DFT results

We ran HSE06-D3(BJ)//r2SCAN+rVV10 on Mo(C6H6)2 adsorbed on methylated amorphous SiO2 with 2.8 Si-CH3/nm² and 1.4 OH/nm² (model of SiOCH) (1.45 nm² supercell) (remark: not checked against measurements; a structure isn't fully relaxed; one patch of a glass that a learned potential made; the slab may have a lower form) and found that its energy change on adsorption of the intact molecule (negative if bound) is -0.83 eV.

When MoO2Cl2 adsorbed on clean TiN(100) surface (1.16 nm² supercell) is calculated with optB88-vdW//r2SCAN+rVV10 (remark: not checked against measurements), the energy change on adsorption of the intact molecule (negative if bound) is -4.36 eV.

We ran optB88-vdW//r2SCAN+rVV10 on tricarbonyl(trimethylenemethane)ruthenium adsorbed on a full inhibitor layer of butylphosphonic acid (bound by BuPO3H2 → PC4H10O3* + ½ H2; 5.7 per nm²), less one molecule per cell, on bare Ru(0001) (1.57 nm² cell) (remark: not checked against measurements; the reference layer relaxed to a lower form) and found that its energy change on adsorption of the intact molecule (negative if bound) is -0.61 eV.

We ran ωB97M-V//r2SCAN+rVV10 on tetrakis(dimethylamido)titanium adsorbed on a full inhibitor layer of acetic acid (bound by AcOH + NH2* → C2H3O2* + NH3; 4.3 per nm²), less one molecule per cell, on non-crystalline Si3N4 with 4.3 surface NH2 and 4.3 surface NH per square nanometer (1.16 nm² supercell) (remark: not checked against measurements; one patch of a glass that a learned potential made; the slab has a lower form) and found that its energy change on adsorption of the intact molecule (negative if bound) is -1.01 eV.

We ran rev-vdW-DF2//r2SCAN+rVV10 on tetrakis(dimethylamido)hafnium adsorbed on a full inhibitor layer of pyrrole (bound by pyrrole + OH* → C4H4N* + H2O; 3.3 per nm²) on a-HfO2 slab with 6.7 surface OH per nm² (1.19 nm² supercell) (remark: not checked against measurements; one patch of a glass that a learned potential made) and found that its energy change on adsorption of the intact molecule (negative if bound) is -0.84 eV.

We ran optB88-vdW//r2SCAN+rVV10 on tetrakis(ethylmethylamido)hafnium adsorbed on a full inhibitor layer of ethanol (bound by EtOH → C2H5O* + ½ H2; 4.7 per nm²), less one molecule per cell, on bare (111) face of copper (1.48 nm² supercell) (remark: not checked against measurements) and found that its energy change on adsorption of the intact molecule (negative if bound) is -1.23 eV.

When MoCl5 adsorbed on a full inhibitor layer of aniline (bound by aniline + OH* → C6H6N* + H2O; 3.6 per nm²) on wurtzite CoO(0001) with 5.7 bridging OH per nm² (a model of cobalt's native oxide) (1.40 nm² cell) is calculated with rev-vdW-DF2//r2SCAN+rVV10 (remark: not checked against measurements; includes a rearrangement of the surface; it binds more strongly between the inhibitors; the adsorbed precursor is ionized, so this holds only at about one per cell; this method nearly closes the oxide's gap), the energy change on adsorption of the intact molecule (negative if bound) is -1.54 eV.

We ran optB88-vdW//r2SCAN+rVV10 on MoO2Br2 adsorbed on a full inhibitor layer of bis(dimethylamino)dimethylsilane (bound by SiMe2(NMe2)2 + H* → SiC4H12N* + C2H7N; 1.8 per nm²) on a-Al2O3 slab with 7.2 surface OH per nm² (1.11 nm² supercell) (remark: not checked against measurements; includes a rearrangement of the surface; one patch of a glass that a learned potential made; the slab has a lower form) and found that its energy change on adsorption of the intact molecule (negative if bound) is -1.26 eV.

We ran optB88-vdW//r2SCAN+rVV10 on MoO2Cl2 adsorbed on a full inhibitor layer of acetylacetone (enol) (bound by Hacac → C5H7O2* + ½ H2; 2.4 per nm²) on bare (111) face of platinum (1.67 nm² supercell) (remark: not checked against measurements) and found that its energy change on adsorption of the intact molecule (negative if bound) is -0.79 eV.

When (dimethylamino)trimethylsilane adsorbed on bare tetragonal W2N(001), of the β-Mo2N type (1.46 nm² supercell) is calculated with RPBE//r2SCAN+rVV10 (remark: not checked against measurements; its electronic state is in doubt; the slab has a lower form), the energy change on adsorption of the intact molecule (negative if bound) is 0.45 eV.

We ran rev-vdW-DF2//r2SCAN+rVV10 on bis(ethylbenzene)molybdenum adsorbed on a full inhibitor layer of bis(dimethylamino)dimethylsilane (bound by SiMe2(NMe2)2 → SiC6H17N2* + ½ H2; 2.0 per nm²), less one molecule per cell, on bare (110) face of molybdenum (1.54 nm² supercell) (remark: not checked against measurements; a structure isn't fully relaxed) and found that its energy change on adsorption of the intact molecule (negative if bound) is -1.71 eV.

When HfI4 adsorbed on a full inhibitor layer of butanethiol (bound by BuSH → C4H9* + S* + ½ H2; 2.7 per nm²), less one molecule per cell, on bare (110) face of tungsten (1.48 nm² supercell) is calculated with r2SCAN+rVV10 (remark: not checked against measurements), the energy change on adsorption of the intact molecule (negative if bound) is -3.57 eV.

When Hf(NO3)4 adsorbed on amorphous MoO3 with 4.1 OH per nm² (a model of molybdenum's native oxide) (1.46 nm² cell) is calculated with ωB97M-V//r2SCAN+rVV10 (remark: not checked against measurements; one patch of a glass that a learned potential made), the energy change on adsorption of the intact molecule (negative if bound) is -1.11 eV.

When MoCl5 adsorbed on a full inhibitor layer of bis(dimethylamino)dimethylsilane (bound by SiMe2(NMe2)2 + H* → SiC4H12N* + C2H7N; 2.0 per nm²) on a-TiO2 slab with 4.1 surface OH per nm² (1.46 nm² supercell) is calculated with r2SCAN+rVV10 (remark: not checked against measurements; one patch of a glass that a learned potential made; the adsorbed precursor is ionized, so this holds only at about one per cell), the energy change on adsorption of the intact molecule (negative if bound) is -0.91 eV.

We ran r2SCAN+rVV10 on MoCl5 adsorbed on Cu2O(100) with 5.6 bridging OH per nm² (a model of copper's native oxide) (1.43 nm² cell) (remark: not checked against measurements; an electron probably moves on adsorption; includes a rearrangement of the surface) and found that its energy change on adsorption of the intact molecule (negative if bound) is -2.88 eV.

When bis(ethylcyclopentadienyl)ruthenium adsorbed on a full inhibitor layer of trimethoxy(propyl)silane (bound by Si(nPr)(OMe)3 + H* → SiC5H13O2* + CH4O; 1.6 per nm²), less one molecule per cell, on a-Ta2O5 slab with 4.7 surface OH per nm² (1.27 nm² supercell) is calculated with HSE06-D3(BJ)//r2SCAN+rVV10 (remark: not checked against measurements; one patch of a glass that a learned potential made; the slab has a lower form), the energy change on adsorption of the intact molecule (negative if bound) is -1.28 eV.